YSc₂Mg (P4/mmm)
functional: r2SCAN
states at the Fermi level per eV per atom of its element (Y 4d): 0.83
states at the Fermi level per eV per atom of its element (Sc 3d): 0.76

Sc5Mg2Hf (I4/mmm)
functional: r2SCAN
states at Fermi level with spin-orbit coupling: 0.84 per eV per atom
cohesive energy with spin-orbit coupling: 3.69 eV/atom

tetragonal TlS (I4/mcm)
functional: r2SCAN+rVV10
electrons per atom (filled shells, Tl 6s): 1.5
band centre from the valence band top (filled shells, Tl 6s): -5.34 eV
electrons per atom (filled shells, Tl 6p): 1.2
electrons per atom (filled shells, S 3p): 4.5
band centre from the valence band top (filled shells, S 3p): -2.53 eV

HfTiO4 (P-1)
functional: r2SCAN shifted to the HSE06 gap
refractive index at long wavelengths: 2.20
electronic permittivity: 4.83
refractive index at 589 nm: 2.25
birefringence at long wavelengths: 0.112
birefringence at 589 nm: 0.123
Abbe number: 31
lab value: HfTiO4 (orthorhombic, Pbcn): refractive index = 2.08 (film, at 550 nm, as deposited, XPS Hf:Ti 0.48:0.52)

Zr₃Se₄ (P6₃/m)
functional: r2SCAN+rVV10
reflectance (450 nm): 28 %
reflectance (550 nm): 28 %
reflectance (633 nm): 28 %
reflectance (650 nm): 29 %

Sc₃NiPd (P2₁/m)
functional: r2SCAN
nearest neighbours (Sc–Ni): 2.46 Å
nearest neighbours (Sc–Pd): 2.72 Å

Cs2Na(NH2)3 (P42/m)
functional: r2SCAN+SOC
valence spin splitting: 0.00 meV
valence spin splitting coefficient α: 0.00 eV Å
conduction spin splitting: 0.00 meV
conduction spin splitting coefficient α: 0.00 eV Å

Ta₇Nb₂Pd (P-1)
functional: r2SCAN
nearest neighbours (Ta–Ta): 2.79 Å
nearest neighbours (Ta–Nb): 2.81 Å
nearest neighbours (Ta–Pd): 2.81 Å